## Ni2GeSi (Pmm2), (110) surface, 9.0 Å film
LDA results
remark: doubtful: it includes the strain energy of another functional's geometry
γ_surf: 1.22 J/m²

## orthorhombic TiVO4(100) (Cmmm), 13.0 Å film
PBE results
γ_surf: 0.21 J/m²

## monoclinic ordered RuGe0.5Si0.5(001) (P21), 4.8 Å film
LDA results
remark: doubtful: it includes the strain energy of another functional's geometry
γ_surf: 2.51 J/m²

## cubic PdRu3(111) (Pm-3m), 8.7 Å film
r2SCAN+rVV10 results
γ_surf: 2.65 J/m²

## trirutile-type magnesium tantalate(001), 18.4 Å film
PBEsol results
γ_surf: 2.24 J/m²

## monoclinic Pt3Ag2(001) (C2/m), 9.0 Å film
PET-MAD-S 1.6 (machine-learned potential) results
γ_surf: 1.34 J/m²

## tetragonal ordered Mg0.5Zn0.5O(110) (P4/mmm), 6.4 Å film
PBEsol results
remark: doubtful: it includes the strain energy of another functional's geometry
γ_surf: 0.93 J/m²

## beta1-Cu3Al(110), 8.3 Å film
EAM (force field) results
γ_surf: 1.31 J/m²

## Cs4PBr (R-3m), (11-20) surface, 15.6 Å film
PBEsol results
remark: doubtful: it includes the strain energy of another functional's geometry
γ_surf: 0.14 J/m²

## alpha-quartz germanium oxide(0001) (P3221), 9.5 Å film
rSCAN results
remark: doubtful: it includes the strain energy of another functional's geometry
γ_surf: 0.86 J/m²

## monoclinic ordered W0.4Mo0.6(100) (C2/m), 12.9 Å film
LDA results
remark: doubtful: it includes the strain energy of another functional's geometry
γ_surf: 3.42 J/m²

## WGeSi (I4mm), (100) surface, 9.8 Å film
PBEsol results
γ_surf: 2.56 J/m²